Calculated properties

HSE06 + Boltzmann transport with a constant mean free path predicts that ScPtP (No. 62) (r2SCAN-optimized geometry with lattice parameters b < a < c) (remark: the same calculation in r2SCAN missed its lab check; its Fermi surface is small, so slight doping could change this greatly) has an ordinary weak-field Hall coefficient at 295 K (negative if electron-like) (field along a) of 36.1 ×10⁻¹⁰ m³/C, an ordinary weak-field Hall coefficient at 295 K (negative if electron-like) (field along b) of 16.7 ×10⁻¹⁰ m³/C, an ordinary weak-field Hall coefficient at 295 K (negative if electron-like) (field along c) of -55.6 ×10⁻¹⁰ m³/C and an ordinary weak-field Hall coefficient at 295 K (negative if electron-like) (averaged over directions) of -0.953 ×10⁻¹⁰ m³/C.

HSE06 + Boltzmann transport with a constant relaxation time gives SrNiIn4 (Cmcm) (r2SCAN structure, axes a < c < b) (remark: the same calculation in r2SCAN missed its lab check on Hall coefficients for a constant mean free path) an ordinary weak-field Hall coefficient at 295 K (negative if electron-like) (field along a) of -1.01 ×10⁻¹⁰ m³/C, an ordinary weak-field Hall coefficient at 295 K (negative if electron-like) (field along b) of 0.701 ×10⁻¹⁰ m³/C, an ordinary weak-field Hall coefficient at 295 K (negative if electron-like) (field along c) of 1.67 ×10⁻¹⁰ m³/C and an ordinary weak-field Hall coefficient at 295 K (negative if electron-like) (averaged over directions) of 0.454 ×10⁻¹⁰ m³/C.

r²SCAN + Boltzmann transport with a constant mean free path predicts that Zr2PdSb3 (No. 115) (crystal structure from r2SCAN) (remark: this method missed its lab check; a component's sign depends on the scattering that is assumed; the bands' parts of the mean Hall coefficient nearly cancel, so unequal scattering could change even its sign; so anisotropic that a polycrystal's value can lie far from the mean) has an ordinary weak-field Hall coefficient at 295 K (negative if electron-like) (field along a) of 3.82 ×10⁻¹⁰ m³/C, an ordinary weak-field Hall coefficient at 295 K (negative if electron-like) (field along c) of 1.22 ×10⁻¹⁰ m³/C and an ordinary weak-field Hall coefficient at 295 K (negative if electron-like) (averaged over directions) of 2.95 ×10⁻¹⁰ m³/C.

HSE06 + Boltzmann transport with a constant mean free path gives NiGe2 (Cmce) (r2SCAN structure, axes c < b < a) (remark: the same calculation in r2SCAN missed its lab check) an ordinary weak-field Hall coefficient at 295 K (negative if electron-like) (field along a) of 4.17 ×10⁻¹⁰ m³/C, an ordinary weak-field Hall coefficient at 295 K (negative if electron-like) (field along b) of -0.908 ×10⁻¹⁰ m³/C, an ordinary weak-field Hall coefficient at 295 K (negative if electron-like) (field along c) of -1.22 ×10⁻¹⁰ m³/C and an ordinary weak-field Hall coefficient at 295 K (negative if electron-like) (averaged over directions) of 0.678 ×10⁻¹⁰ m³/C.

r²SCAN + spin-orbit coupling + Boltzmann transport with a constant relaxation time gives ZrOs (Pm-3m) (r2SCAN structure) (remark: the same calculation in r2SCAN missed its lab check on Hall coefficients for a constant mean free path) an ordinary weak-field Hall coefficient at 295 K (negative if electron-like) of 5.04 ×10⁻¹⁰ m³/C.

LAK + Boltzmann transport with a constant mean free path gives Heusler CuAuZn2 (crystal structure from r2SCAN) (remark: the same calculation in r2SCAN missed its lab check; the lattice has imaginary phonons at 295 K in one or more functionals) an ordinary weak-field Hall coefficient at 295 K (negative if electron-like) of 0.512 ×10⁻¹⁰ m³/C.

r²SCAN + spin-orbit coupling + Boltzmann transport with a constant relaxation time predicts that rock-salt tin monophosphide (No. 225) (crystal structure from r2SCAN) (remark: the same calculation in r2SCAN missed its lab check on Hall coefficients for a constant mean free path) has an ordinary weak-field Hall coefficient at 295 K (negative if electron-like) of -1.90 ×10⁻¹⁰ m³/C.

PBEsol + Boltzmann transport with a constant mean free path predicts that Cr3Si-type Mo3Sn (crystal structure from r2SCAN) (remark: the same calculation in r2SCAN missed its lab check; the mean Hall coefficient's sign depends on the scattering that is assumed) has an ordinary weak-field Hall coefficient at 295 K (negative if electron-like) of -0.307 ×10⁻¹⁰ m³/C.